Computed values

Calculations on La4In4SeS in C2/m, No. 12 with SevenNet-l3i5 (machine-learned potential) yield a K0 of 47 GPa.
With GGA-PBEsol, we obtain for Sc3SeTe2 in Immm, No. 71 a K0 of 74 GPa.
Calculations on CaLa2ZrO6 in R-3, No. 148 with r²SCAN yield a K0 of 103 GPa.
With SevenNet-l3i5 (machine-learned potential), we obtain for TaPtCu4 in F-43m a K0 of 200 GPa.
With GGA-PBEsol, we obtain for ZrNbSiC in P-6m2, No. 187 a K0 of 190 GPa.
With PET-OMat-S (machine-learned potential), we obtain for In3Al4Sb7 in R3m, No. 160 a K0 of 44 GPa.
Calculations on InScTi2Ag2 in I4mm, No. 107 with SevenNet-0 (machine-learned potential) yield a K0 of 90 GPa.
Calculations on Ca2MgPAs in Cmc21 with PET-OMat-S (machine-learned potential) yield a K0 of 46 GPa.
With MACE-MPA-0 (machine-learned potential), we obtain for Si3Ge3N8 in R-3m, No. 166 a K0 of 247 GPa.
Calculations on rock-salt ScAs with GGA-PBEsol yield a K0 of 92 GPa.
With MACE-MPA-0+D3(BJ) (machine-learned potential), we obtain for BaSr2Cd2O5 in C2/m, No. 12 (remark: doubtful: the cell is unstable against strain in DFT) a K0 of 94 GPa.
Calculations on Y2Sc2InN5 in Immm, No. 71 with PET-OMAD-S (machine-learned potential) yield a K0 of 173 GPa.